HfTiSe4 in I-4m2 by PBE (remark: doubtful) → density of states N(E) averaged over approximately EF ± 0.2 eV 0.177 states/eV per atom
MnCdCl4, sheet by r2SCAN → E_vac − E_VBM 6.8 eV
MnFe2PtNi8 in P4mm by WC → density of states N(E) averaged over approximately EF ± 0.4 eV 0.848 states/eV per atom, degree of spin polarisation around EF -40.28 %, highest spin moment of any atom 3.270 μB
SnSi2C3 in #156 by PET-OMAD-S (machine-learned potential) (remark: doubtful: it includes the strain energy of another functional's geometry) → enthalpy of formation 0.6 eV atom⁻¹
Fe21Ca2B6 in #225 by PBE → magnetic moment per atom 1.5 μB per atom
Fe2NbZr in #38 by PET-OMat-S (machine-learned potential) (remark: doubtful: it relaxed to a cell whose proportions differ from the given one's by over 8%) → bulk elastic modulus 112 GPa
bismuth tungstate (Bi2WO6) in #41 by PBEsol → harmonic mean of the directional hole effective masses 4.314 m₀
WHfC in #156 by PET-OMat-S (machine-learned potential) → isotropic shear modulus μ (Hill approximation) 103.2 GPa, E_VRH 267.5 GPa, C11 396.1 GPa, C12 122.3 GPa, C13 135.6 GPa, C33 393.7 GPa
C14 Fe2Hf in #194, +2.25% uniaxial strain parallel to [0001] by PBE → degree of spin polarisation around EF -6.73 %, highest spin moment of any atom 1.846 μB, E(ε) − E(0) 4.948 meV/atom, uniaxial tensile stress (negative in compression) 5.033 GPa
PdTiSi2 in #26, biaxially strained by +1% in the (010) plane by PBE → lattice parameter along the a axis 3.785 angstrom, b 10.10 angstrom, unit cell dimension c 6.284 angstrom, theoretical density 5.819 g/cc, mean nearest-neighbour (NN) spacing 2.479 angstrom, min. Si–1NN distance 2.400 angstrom
NiPd2Pt5Si8 in #6, ε = +2.4% along [010], all other strain components zero by PBE → density of states N(E) averaged over approximately EF ± 0.4 eV 0.284 states/eV per atom, E(ε) − E(0) 5.907 meV/atom, uniaxial tensile stress (negative in compression) 5.248 GPa
rutile (titanium dioxide), biaxially strained by +1.5% in the (001) plane by PBE → E(ε) − E(0) 4.671 meV/atom, average in-plane stress (σxx + σyy)/2 (tensile > 0) 4.700 GPa, harmonic mean of the directional hole effective masses 9.181 m₀ [expt.: unstrained TiO2 (anatase, I41/amd): hole mass = 0.8 m_e (298 K)]